Task: estimate the HSE06 result for ScNiIrSn (F-43m).
Answer: sizes of the largest moments within atomic spheres (Ni) 0.96 μB

Task: estimate the r2SCAN result for orthorhombic Ni2Cu2Zn7 (Imm2).
Answer: absorption of a small sphere in water (400 to 700 nm) 17 μm²/μm³ and absorption of a small sphere in water (700 to 1350 nm) 3.5 μm²/μm³

Q: What does r2SCAN give for monoclinic BaPd(PO4)2 (C2/m)?
A: The elastic constant (C11) is 107 GPa, the elastic constant (C12) is 41.5 GPa, the elastic constant (C13) is 26.9 GPa, the elastic constant (C22) is 213 GPa, the elastic constant (C23) is 79.0 GPa and the elastic constant (C33) is 130 GPa.

Q: What does r2SCAN give for hexagonal Ba5Ga5As (P-6m2)?
A: The sunlight absorbed by an opaque piece is 49 %, the daylight through a 10 nm film is 27 %, the width of hyperbolic range is 0.00 eV and the mean interband ε2 from 800 to 2500 nm is 20.

Task: estimate the r2SCAN result for gadolinium-155 Mössbauer spectra of rhombohedral Gd2H4Te (R-3m).
Answer: isomer shift against a source in SmPd3 (Gd) 0.58 mm/s, quadrupole coupling (Gd) 2.41 mm/s, field gradient Vzz (Gd) 5.48 ×10²¹ V/m² and field gradient's asymmetry (Gd) 0.02

Task: estimate the r2SCAN result for monoclinic Be2Sn2As3P (C2).
Answer: electron effective mass 0.34 m_e

Q: What does HSE06 give for tetragonal Y2Mo3O12 (P-42_1m)?
A: The calculated band gap is 5.0 eV.
Experiment gives Y2Mo3O12 (phase not stated) an optical gap of 4.1 eV (undoped, sol-gel sample, absorbs water, optical absorption).

Task: estimate the r2SCAN result for NiGaAm3S7 (P63).
Answer: mean Bader charge (Ni) 0.80 e, mean Bader charge (Ga) 1.31 e, mean Bader charge (Am) 1.78 e and mean Bader charge (S) -1.07 e